DFT results

Ti2MoAu in P4/mmm; AM05; formation energy from the elements -0.36 eV per atom
N2NbV in Pmc21, orthorhombic; DFT-LDA (remark: doubtful: it includes the strain energy of another functional's geometry); formation energy from the elements -1.77 eV per atom
IrTi2 in I4/mmm, tetragonal; r²SCAN+rVV10; formation energy from the elements -0.80 eV per atom
AsBaSn in P21/m, monoclinic; HSE06 hybrid DFT; formation energy from the elements -0.68 eV per atom
CsLi2O4RbZn2 in C222, orthorhombic; r²SCAN+D3(BJ)-ATM; formation energy from the elements -1.71 eV per atom
RuPdSi in F-43m; HSE06 hybrid DFT (remark: doubtful: it includes the strain energy of another functional's geometry); formation energy from the elements -0.53 eV per atom
DyHBr2 in P63/mmc; r²SCAN+D3(BJ); formation energy from the elements -1.79 eV per atom
LaNiO3 in R-3c, rhombohedral; r2SCAN meta-GGA (remark: doubtful); formation energy from the elements -2.49 eV per atom
LaAgZn2 in Fm-3m; DFT-LDA; formation energy from the elements -0.25 eV per atom
Cs5AuSOSe in P4mm; r²SCAN+D4; formation energy from the elements -1.12 eV per atom
F6LiV in Fm-3m, cubic; HSE06 hybrid DFT; formation energy from the elements -2.93 eV per atom
Na2BaSnCl6 in R3; HSE06 hybrid DFT; formation energy from the elements -1.89 eV per atom
Ta4Ni5Ir3 in C2/m; DFT (PBEsol); formation energy from the elements -0.34 eV per atom
ZnWN2 in P63mc; PET-OMat-S (machine-learned potential); formation energy from the elements -0.35 eV per atom
AlAs4B3Ga2N2 in Cm, monoclinic; PBEsol+D3(BJ) (remark: doubtful: it includes the strain energy of another functional's geometry); formation energy from the elements -0.13 eV per atom
AgIn5Y in P4/mmm, tetragonal; DFT-LDA; formation energy from the elements -0.28 eV per atom
C4Hf3Mo in Cmmm, orthorhombic; DFT-LDA; formation energy from the elements -0.78 eV per atom
HSeTl in Pm, monoclinic; RPA@r²SCAN (remark: doubtful: it includes the strain energy of another functional's geometry); formation energy from the elements -0.19 eV per atom
IrB2 in Pmmn; RPA@r²SCAN; formation energy from the elements -0.05 eV per atom
GaIn2N7Sc4 in R3m, rhombohedral; DFT (PBEsol); formation energy from the elements -1.12 eV per atom
Pb5ZnS5Te in Cm; PET-OMat-S (machine-learned potential); formation energy from the elements -0.51 eV per atom
Hg2SeTe in Pmmn; SOGGA11; formation energy from the elements -0.14 eV per atom
BFTe in P3m1, trigonal; rev-vdW-DF2; formation energy from the elements -1.03 eV per atom
MgO3Pd in R-3, rhombohedral; DFT (PBEsol); formation energy from the elements -1.45 eV per atom